HSE06+D3(BJ)//r2SCAN+rVV10 predicts that a single In adatom on β-Si3N4(10-10) with 4.5 NH2 and 4.5 NH per nm² (unreacted on the surface) (remark: the same calculation in r2SCAN+rVV10 missed its lab check) has an adatom binding energy Eb, free-atom reference (positive = bound) of 1.06 eV.
ωB97M-V/SMD//B3LYP-D4 gives the aqueous cleavage of the Si-C bond of SiF3-CH2Cl (a cluster model of a low-k film, as made or after a plasma) by water (3 further explicit waters, in pure water, associative path) (remark: this method missed its lab check) a free energy of activation ΔG_act (25 °C, max. rise from reactants or any prior minimum) of 134.8 kJ mol⁻¹ and a decadic logarithm of the Eyring–Polanyi rate per bond in s⁻¹ at 25 °C in neat water of -10.8.
DFT (r2SCAN) predicts that a Ga atom (bonded to 4 O; 2.53 Å from the defect) at interstitial H (charge -1; as a hydroxyl; nearest metals Ga at 2.3 Å, Ga at 2.5 Å, Ga at 2.6 Å, Ga at 2.7 Å and Ga at 2.7 Å) in amorphous In-Ga oxide (In:Ga = 1:5) (remark: such values missed their lab check; a learned potential made the glass; metals trap two of the electrons, and in HSE06 such forms are almost never as stable as charge +1; includes a lasting rearrangement of the glass) has a ⁷¹Ga QCC (C_Q) of -15.3 MHz and a quadrupole asymmetry parameter η of 0.55.
hybrid DFT (HSE06) predicts that O vacancy decorated with 2 H atoms near the (001) interface of monoclinic HfO2 on amorphous SiO2 (0.2 Å from interface 1 in m-HfO2) (remark: one site in one model) has a net spin magnetic moment in charge state +1 of 1 μ_B and a maximum Hirshfeld spin moment on a single atom (Hf), charge state +1 of 0.32 μ_B.
PBEsol + non-self-consistent spin-orbit coupling on rescaled r2SCAN geometries predicts that a substrate-free layer, 2.92 nm thick, parallel to the (110) plane of PtAl2 (space group Fm-3m) (14-monolayer film, J ∥ [001], 300 K) (remark: not checked against measurements) has a ballistic conductance per width G/W at -0.2 eV relative to the Fermi level of 22.4 G₀/nm, a ballistic conductance per width G/W at -0.1 eV relative to the Fermi level of 21.9 G₀/nm, a ballistic conductance per width G/W at +0.1 eV relative to the Fermi level of 20.6 G₀/nm and a ballistic conductance per width G/W at +0.2 eV relative to the Fermi level of 20.7 G₀/nm.
ωB97X-D3(BJ) predicts that the transition state of the gas-phase ligand exchange Ti(N(CH3)2)2Cl2 + Si2H6 → TiH(N(CH3)2)Cl2 + CH3N(CH3)SiH2SiH3 (on the singlet potential energy surface) has a breaking Ti–N bond length of 1.98 angstrom, a Mayer bond order of the scissile titanium–nitrogen bond of 0.78, a breaking Si–H bond length of 1.55 angstrom, a Mayer bond order of the scissile silicon–hydrogen bond of 0.63, a r(Ti–H) for the bond being formed of 1.97 angstrom and a Mayer bond order of the forming Ti-H bond of 0.29.
r2SCAN on r2SCAN+rVV10 geometries gives an O atom (bonded to 2 Ge of the surface) of adsorbed atomic O on clean Ge(100)-p(2×2) surface with asymmetric dimers (at a coverage of 0.78/nm²) (remark: a bond of the surface opens) a ground-state QTAIM charge of O of -1.24 e, a Bader charge of O with the core hole (hole charge included) of -0.78 e and a Bader electrons gained by the adsorbate upon core-hole creation (overestimates the charge transfer) of 0.54.
DFT (r2SCAN) predicts that In-doped Σ11 (113)[1-10] symmetric tilt grain boundary in bcc Mo (area per solute atom of 0.99 nm²) (remark: this method missed its lab check) has a solute binding energy at the most stable site relative to a substitutional site in bulk Mo, negative if bound of -1.53 eV.
optB88-vdW//rev-vdW-DF2 gives CH3* on Al/Ir-terminated IrAl(110) with 7.8 CH3/nm² preadsorbed (simulation cell of 1.02 nm² in the surface plane) (remark: the same calculation in rev-vdW-DF2 missed its lab check on clean surfaces) an adsorption energy E_ads (negative = bound) of -0.81 eV and a coverage-induced change in adsorption energy from the clean surface (positive if weaker) of 1.18 eV.
DFT (PBEsol) predicts that the band of the antisymmetric Al-O stretch of O bonded to three Al and Mo (the higher in wavenumber of 2 such; one mode per cell) at the reacting site after the step MoF6 → MoF5* + F* on (0001)-oriented α-Al2O3 with a bare surface (lateral cell size 1.4 nm²) (remark: not checked against measurements; the product may have lower forms; rough, from few k-points) has an in-plane IR intensity per cell (x + y) of 180 km/mol.
r2SCAN+rVV10 predicts that a surface C atom (bonded to 3 H, and to Si of the adsorbate; 1.1 Å below the adsorbate-free surface's top heavy atom) beside reacted SiCl2 (turned into CH3Cl2Si (with CH3 from the slab, on Si)) on SiO2(101) (α-cristobalite, OSiMe3: 2.4 nm⁻², OH: 2.4 nm⁻²) (at a coverage of 0.61/nm²) (remark: one of several forms of this termination; other products may be lower) has a d(C–H) of 1.09 angstrom and a distance from surface C to the bonded Si atom of the adsorbate of 1.86 angstrom.
hybrid DFT (HSE06) predicts that La replacing Hf complexed with N replacing O in ordered Hf0.5Zr0.5O2 (space group Pc) (chemically ordered alloy, most stable configuration at every charge state) (remark: not checked against measurements) has a formation enthalpy change ΔHf of the defect (q = +2, EF = E_VBM) at -1.5% hydrostatic volumetric strain of 346 meV, a formation enthalpy change ΔHf of the defect (q = +2, EF = E_VBM) at +1.5% hydrostatic volumetric strain of -353 meV, a change in defect formation energy at -2% biaxial strain in the (001) plane for charge state +2, with the Fermi level at the VBM of 682 meV, a change in defect formation energy at +2% biaxial strain in the (001) plane for charge state +2, with the Fermi level at the VBM of -784 meV, a ΔEf (q = +2, EF = E_VBM) at -1% strain under uniaxial stress along [100] of 163 meV and a ΔEf (q = +2, EF = E_VBM) at +1% strain under uniaxial stress along [100] of -166 meV.
r2SCAN ΔSCF on r2SCAN+rVV10 geometries gives a surface Hf atom (bonded to 6 O, and to I of the adsorbate; 1.4 Å below the adsorbate-free surface's top heavy atom; one of 4 alike) beside reacted TiI4 (split into I3Ti (on Hf and O) and I (on Hf)) on bare monoclinic HfO2(-111) (coverage 0.76 per nm²) (remark: its lab check passed, but had no case like this; its calibration, in a metal, may not carry over; other products may be lower; less sure for a transition metal in a compound) a Hf 4f7/2 core ionization energy (relative to the vacuum level of the surface with no adsorbate, calibrated using one experimental peak) of 21.72 eV.
RPBE on r2SCAN+rVV10 geometries gives one Ta atom adsorbed on 6% biaxially tensile-strained free-standing pristine monolayer 1H-WSe2 (remark: not checked against measurements) an Eb for penetration through the sheet, from the most stable site of 4.31 eV.
harmonic transition-state theory on RPBE//rev-vdW-DF2 predicts that the reaction SiCl4* → SiCl3* + Cl* on Si-terminated NiSi2(111) precovered with 5.2 Cl per nm² (1.15 nm² cell) (remark: the reactant is unbound in this method, so this means little) has a log10 of the forward rate constant in s⁻¹ at 200 °C of -5.8, a log10 of the forward rate constant in s⁻¹ at 300 °C of -2.6 and a log10 of the forward rate constant in s⁻¹ at 400 °C of -0.3.
ωB97M-V/SMD//B3LYP-D4 gives the aqueous cleavage of the Si-O bond of Si(CH2Cl)(CH3)2-OSiH3 (a cluster model of a silylated oxide or low-k film) by HF with H3O⁺ (3 additional explicit water molecules, 1 M preassociated etchant, direct pathway without adduct formation) (remark: this method missed its lab check) a free energy of activation ΔG_act (25 °C, max. rise from reactants or any prior minimum) of 81.6 kJ mol⁻¹ and a log10 of the reaction rate per bond in 1/s from the Eyring equation at 25 °C with the preassociated etchant complex at 1 M of -1.5.
hybrid DFT (HSE06) predicts that a substitutional Se impurity complexed with the F interstitial in diamond cubic Si (space group Fd-3m) (charge 0, spin 1/2, about Cs symmetry, nucleus: Si with 4 Si at 2.36 to 2.37 Å, 5.83 Å from the atom with the most spin, mean of 6 alike) (remark: probably depends on the cell's size; sensitive to the k-mesh; the isotropic part lacks core polarization) has an isotropic ²⁹Si hyperfine parameter A_iso of -20.3 MHz and an axial spin-dipolar term b of the ²⁹Si A-tensor (A∥ = a_iso + 2b) of -0.26 MHz.
ωB97X-D3(BJ) gives the gas-phase ligand exchange SiH(N(CH3)2)3 + Zn(C2H5)2 → Si(CH2CH3)(N(CH3)2)3 + ZnH(C2H5) a length of the newly formed Si–C bond in the first product of 1.88 angstrom, a Mayer bond order of the first product's new silicon–carbon bond of 1.09, a net atomic charge of Si in the first product by Hirshfeld partitioning of 0.44 e, a r_Zn–H (new bond in product 2) of 1.54 angstrom, a Mayer bond order between the newly bonded Zn and H atoms in the second product of 0.94 and a partial atomic charge of zinc in the second product (Hirshfeld method) of 0.41 e.
r2SCAN with HSE06 band edges predicts that the Ni interstitial in hawleyite (CdS) (remark: a lower state may be missing) has a ZPL energy for electron capture by the +2 charge state of 1.36 eV, a Franck–Condon shift for electron capture at charge +2 of 0.50 eV, a mean phonon energy ħω for electron capture at q = +2 of 16 meV, a lower bound on the Huang–Rhys factor S for electron capture in charge state +2 of 30.4, a configuration-coordinate crossing-point barrier for electron capture by the +2 charge state of 0.36 eV and a FWHM at room temperature of the luminescence from electron capture by a centre of charge +2 of 0.39 eV.
DFT-LDA gives tetragonal (P42/nmc) HfO2 with Al on 6.25% of the cation sites and H on 3.12% of the anion sites (stress-free, one quasi-random Hf30Al2O62H2 cell) (remark: not checked against measurements) a shortest cell edge in the pseudocubic setting of 4.982 angstrom, a bpc (apc ≤ bpc ≤ cpc) of 5.005 angstrom and a longest pseudocubic lattice parameter of 5.092 angstrom.
r2SCAN+rVV10 predicts that the Ru/o-ZrO2/Ru stack in short circuit ((111)-oriented Pca2_1 film, (0001)-oriented metal) (6 cation planes thick, hcp Ru strained to fit the film, abrupt single-domain model, polarization counted from cubic fluorite, with 1/2 O added and 1/2 H added for each outermost cation at its top interface, polarized toward the top interface, planes counted from the interface that the polarization points away from) (remark: not checked against measurements) has a polar cation–anion off-centring along the film normal in cation layer 1 of 0.19 angstrom, a polar cation–anion off-centring along the film normal in cation layer 2 of 0.21 angstrom, a polar cation–anion off-centring along the film normal in cation layer 3 of 0.21 angstrom, a polar cation–anion off-centring along the film normal in cation layer 4 of 0.21 angstrom, a polar cation–anion off-centring along the film normal in cation layer 5 of 0.20 angstrom and a polar cation–anion off-centring along the film normal in cation layer 6 of 0.23 angstrom.
rev-vdW-DF2 gives lone rhenium adatom on suspended monolayer 1H-TaS2 with one oxygen dopant replacing an S atom of the upper face (adsorbed from above) a Hirshfeld atomic spin moment, Re of 0.00 μ_B and a M_tot of 0.0 μ_B.
binary-encounter-Bethe (BEB) theory on G0W0 levels//ωB97X-D3(BJ) gives gaseous GaHCl (name: chlorohydridogallium) (remark: not checked against measurements) an electron impact energy at maximum σ_ion of 66 eV.
DFT (PBEsol) gives Ru at the Σ5 (310)[001] symmetric tilt grain boundary in bcc W (one solute atom per 0.79 nm²) (remark: the same calculation in r2SCAN missed its lab check) a solute binding energy at the most stable site relative to a substitutional site in bulk W, negative if bound of -0.99 eV.
ωB97M-V/SMD//B3LYP-D4 with no outer waters predicts that [Zn(C6H15NO3)(H2O)2]²⁺ in aqueous solution (distorted octahedral, singlet, ligand bound by 3 alcohol OH and 1 amine N, protonated at coordinated alcohol O ×3; ligand, in any protonation state: triethanolamine) has a q_IAO(Zn) of 1.55 e, an intrinsic atomic orbital charge on the triethanolamine ligand of 0.30 e, a ⟨q_IAO⟩ of the H₂O ligands of 0.08 e and a partial charge on the most positive H atom from intrinsic atomic orbital analysis of 0.440 e.
one-shot HSE06 on r2SCAN+rVV10 orbitals and geometries gives an isolated slab of 6 cation layers cleaved from bulk brookite TiO2 parallel to (111) (indexing cell: 9.2 × 5.4 × 5.1 Å, adsorbates: none) (remark: not checked against measurements; one-shot gaps come out too wide in this compound; the k-mesh can miss a band edge) an electron affinity E_vac − EC (bulk EC, avg. of both faces) of 4.05 eV.
rev-vdW-DF2 gives the band of the Si-H stretch of SiH bonded to three Si (one mode per cell) at the reacting site before the step H* + H* → H2(g) (at the two atoms of one dimer (Si-H and Si-H)) on otherwise clean Si0.75Ge0.25(001)-2×1 (lateral cell size 2.4 nm²) a harmonic frequency ω of 2091 cm⁻¹.
r2SCAN ΔSCF on r2SCAN+rVV10 geometries gives a C atom (in C5H7O; bonded to 2 C and O, and to 2 Ti of the surface) of reacted acetylacetone (enol) (split into C5H7O (on Ti), O (on Ti) and H (on Ti)) on clean Ti(0001) surface (at a coverage of 0.84/nm²) (remark: its lab check passed, but had no case like this; other products may be lower) a BE(C 1s) relative to the Fermi edge with single-line experimental calibration of 285.49 eV.
hybrid DFT (HSE06) predicts that N replacing O complexed with a Mg vacancy in rock-salt MgO (charge +1, spin 1, about Cs symmetry, nucleus: O with 5 Mg at 1.98 to 2.07 Å, 2.54 Å from the atom with the most spin, mean of 2 alike) has a spin-up minus spin-down p occupation in the atom's PAW sphere of 0.046 electrons.
r2SCAN+rVV10 predicts that TiO2-ended tetragonal SrTiO3(001) after HBr adsorption at 2.5 per nm² on the bare surface (lateral cell area of 1.21 nm²) (remark: a rebuilt layer, which a real surface needn't reach) has a mean net atomic charge (Bader) of added H with 1 O neighbours of 0.61 e and an average H–O bond length of added H bonded to 1 O of 0.979 angstrom.
DFT (r2SCAN) predicts that Rh on Si's site in 4H-SiC (space group P63mc) (4H polytype, charge +1, on the Si site with 4 C at 1.89 to 1.90 Å, atom: Si with 4 C at 1.88 to 1.90 Å, 3.1 Å from the defect) has a Si Bader charge q (ground state) of 2.72 e and a Bader charge difference Δq of Si (defective minus pristine crystal) of -0.01 e.
DFT (r2SCAN) predicts that H interstitial in amorphous In-Ga-Sn-O (In:Ga:Sn = 4:1:1) (averaged across sites) (remark: a learned potential made the glass; not checked against measurements; the RPA puts such levels lower in energy) has a (+1/-1) transition level below the conduction band minimum (only hydride configurations counted for charge -1) of -1.51 eV.